At the HSE06 on r²SCAN geometries level, an O atom (bonded to 1 In and 2 Ga; 2.51 Å from the defect) at interstitial H (charge -1; as H on metal; nearest metals In at 1.8 Å, Ga at 2.2 Å, Ga at 2.7 Å, Zn at 3.1 Å and In at 3.1 Å) in amorphous In-Ga-Zn-O (In:Ga:Zn = 1:2:1) (remark: such values missed their lab check; a learned potential made the glass; usually not the lowest form at this charge) shows a ¹⁷O quadrupole coupling constant (C_Q) of 4.59 MHz.
According to LAK on r²SCAN geometries, an O atom (bonded to 2 Ga and 1 Zn; 2.64 Å from the defect) at an O vacancy holding two H (charge +2; as one H on metal and a hydroxyl; the missing O was bonded to 1 In, 1 Ga and 1 Zn; nearest metals Zn at 1.9 Å, In at 2.1 Å, Ga at 2.7 Å, Zn at 3.4 Å and Zn at 3.4 Å) in low-density a-InGaZnO4 (ρ = 5.53 g/cm³) (remark: such values missed their lab check; a learned potential made the glass) has a ¹⁷O quadrupole coupling constant (C_Q) of 5.54 MHz.
At the HSE06 on r²SCAN geometries level, an O atom (bonded to 4 In; to 3 In without the defect; 3.51 Å from the defect) at interstitial H (charge -1; as a hydroxyl; nearest metals In at 2.7 Å, In at 2.9 Å, In at 2.9 Å, In at 3.0 Å and In at 3.2 Å) in amorphous In2O3 (remark: such values missed their lab check; a learned potential made the glass; the structure isn't a minimum in HSE06; it may ionize in a larger cell; metals trap two of the electrons, and in HSE06 such forms are almost never as stable as charge +1; includes a lasting rearrangement of the glass) shows a ¹⁷O quadrupole coupling constant (C_Q) of -3.30 MHz.
At the LAK on r²SCAN geometries level, an O atom (bonded to 3 In and 1 Ga; 2.57 Å from the defect) at an O vacancy (charge +2; the missing O was bonded to 2 In and 2 Ga; nearest metals Ga at 2.0 Å, In at 2.4 Å, In at 3.0 Å, Ga at 3.1 Å and In at 3.3 Å) in amorphous In-Ga oxide (In:Ga = 1:5) (remark: such values missed their lab check; a learned potential made the glass; includes a lasting rearrangement of the glass; the sign means little, as η is near 1) shows a ¹⁷O quadrupole coupling constant (C_Q) of -3.25 MHz.
At the HSE06 on r²SCAN geometries level, an O atom (bonded to 3 In and 1 Ga; 3.37 Å from the defect) at an O vacancy (charge 0; the missing O was bonded to 3 In and 1 Ga; nearest metals In at 1.7 Å, In at 2.0 Å, Ga at 2.2 Å, In at 2.7 Å and Ga at 3.3 Å) in amorphous In-Ga oxide (In:Ga = 2:1) (remark: such values missed their lab check; a learned potential made the glass; includes a lasting rearrangement of the glass) shows a ¹⁷O quadrupole coupling constant (C_Q) of 2.32 MHz.
According to r2SCAN, an O atom (neighbours Ga at 1.83 Å (which has 4 O), Zn at 1.92 Å (4 O), Zn at 1.98 Å (3 O); 2.83 Å from the defect) at interstitial H (charge -1; as H on metal; nearest metals Zn at 1.6 Å, In at 2.0 Å, In at 2.4 Å, Zn at 2.8 Å and Ga at 3.7 Å) in amorphous In-Ga-Zn-O (In:Ga:Zn = 2:1:1) (remark: such values missed their lab check; a learned potential made the glass; usually not the lowest form at this charge; includes a lasting rearrangement of the glass) has a ¹⁷O quadrupole coupling constant (C_Q) of 5.56 MHz and a quadrupole asymmetry parameter η of 0.73.
At the r2SCAN level, an O atom (bonded to 3 In; 3.55 Å from the defect) at an O vacancy (charge 0; the missing O was bonded to 3 In; nearest metals In at 1.5 Å, In at 1.9 Å, In at 2.9 Å, In at 3.5 Å and In at 3.7 Å) in amorphous In-Ga-Zn oxide (In:Ga:Zn = 4:1:1) (remark: such values missed their lab check; a learned potential made the glass; the structure isn't a minimum in HSE06) shows a ¹⁷O quadrupole coupling constant (C_Q) of 4.44 MHz and a quadrupole asymmetry parameter η of 0.37.
According to LAK on r²SCAN geometries, an O atom (bonded to 2 Ga and 1 Zn; 3.46 Å from the defect) at an O vacancy holding one H (charge -1; as H on metal; the missing O was bonded to 3 Ga; nearest metals Ga at 1.4 Å, In at 2.1 Å, Zn at 2.4 Å, Ga at 3.3 Å and Ga at 3.4 Å) in amorphous In-Ga-Zn-O (In:Ga:Zn = 1:3:2) (remark: such values missed their lab check; a learned potential made the glass; metals trap two of the electrons, and in HSE06 such forms are almost never as stable as charge +1) has a ¹⁷O quadrupole coupling constant (C_Q) of 5.14 MHz.
According to r2SCAN, an O atom (bonded to 2 In and 1 Ga at 1.89 to 2.09 Å) in amorphous In-Ga-Zn-O (In:Ga:Zn = 2:2:1) (defect-free, quenched sample 6) (remark: such values missed their lab check; a learned potential made the glass) has a ¹⁷O quadrupole coupling constant (C_Q) of 4.73 MHz and a quadrupole asymmetry parameter η of 0.29.
At the r2SCAN level, an O atom (bonded to 2 Ga and 1 Zn; 3.30 Å from the defect) at interstitial H (charge +1; as a hydroxyl; nearest metals In at 2.5 Å, Zn at 2.5 Å, Zn at 2.5 Å, Ga at 2.9 Å and In at 3.2 Å) in amorphous In-Ga-Zn-O (In:Ga:Zn = 1:1:2) (remark: such values missed their lab check; a learned potential made the glass) shows a ¹⁷O quadrupole coupling constant (C_Q) of 5.05 MHz and a quadrupole asymmetry parameter η of 0.07.
According to r²SCAN with semicore states, an O atom (bonded to 2 In and 1 Zn at 1.94 to 2.19 Å) in non-crystalline In-Zn oxide of metal composition In:Zn = 1:3 (defect-free, quenched sample 2) (remark: such values missed their lab check; a learned potential made the glass) has a ¹⁷O quadrupole coupling constant (C_Q) of 2.84 MHz.
According to r2SCAN, an O atom (bonded to 3 In and 1 Zn; 3.54 Å from the defect) at interstitial H (charge -1; as H on metal; nearest metals In at 1.8 Å, In at 2.0 Å, Ga at 2.1 Å, In at 2.6 Å and In at 3.5 Å) in amorphous In-Ga-Zn-O (In:Ga:Zn = 4:2:3) (remark: such values missed their lab check; a learned potential made the glass; usually not the lowest form at this charge; the sign means little, as η is near 1) has a ¹⁷O quadrupole coupling constant (C_Q) of 2.83 MHz and a quadrupole asymmetry parameter η of 0.94.
According to LAK on r²SCAN geometries, an O atom (bonded to 4 Zn; 3.45 Å from the defect) at interstitial H (charge -1; as a hydroxyl; nearest metals Zn at 2.3 Å, In at 2.6 Å, In at 2.8 Å, Zn at 2.9 Å and In at 2.9 Å) in amorphous In-Ga-Zn oxide (In:Ga:Zn = 5:1:6) (remark: such values missed their lab check; a learned potential made the glass; it may ionize in a larger cell; metals trap two of the electrons, and in HSE06 such forms are almost never as stable as charge +1) has a ¹⁷O quadrupole coupling constant (C_Q) of 2.87 MHz.
According to r2SCAN, an O atom (bonded to 1 In and 3 Zn; 3.28 Å from the defect) at interstitial H (charge +1; as a hydroxyl; nearest metals Zn at 2.3 Å, In at 2.3 Å, Zn at 2.4 Å, Ga at 2.7 Å and Zn at 3.0 Å) in amorphous In-Ga-Zn-O (In:Ga:Zn = 2:1:3) (remark: such values missed their lab check; a learned potential made the glass) has a ¹⁷O quadrupole coupling constant (C_Q) of -2.61 MHz and a quadrupole asymmetry parameter η of 0.72.
According to LAK on r²SCAN geometries, an O atom (bonded to 3 In; 2.96 Å from the defect) at an O vacancy holding two H (charge 0; as two H on metals; the missing O was bonded to 2 In, 1 Ga and 1 Zn; nearest metals Zn at 1.9 Å, In at 2.2 Å, Ga at 2.3 Å, In at 2.6 Å and Zn at 3.1 Å) in amorphous In-Ga-Zn oxide (In:Ga:Zn = 2:1:2) (remark: such values missed their lab check; a learned potential made the glass; includes a lasting rearrangement of the glass) has a ¹⁷O quadrupole coupling constant (C_Q) of 5.14 MHz.
According to LAK on r²SCAN geometries, an O atom (bonded to 4 In; 3.28 Å from the defect) at an O vacancy (charge 0; the missing O was bonded to 1 In and 2 Zn; nearest metals In at 1.7 Å, Zn at 1.7 Å, Zn at 2.6 Å, In at 3.5 Å and In at 3.6 Å) in amorphous In-Zn oxide (In:Zn = 5:1) (remark: such values missed their lab check; a learned potential made the glass) has a ¹⁷O quadrupole coupling constant (C_Q) of -2.17 MHz.